Mn₃CoIr₂Si₆ (C2/m) | DFT-LDA (remark: doubtful: it includes the strain energy of another functional's geometry) | energy of mixing from MnCoSi2 and MnIrSi2 in the P4/mmm structure 11.57 meV/atom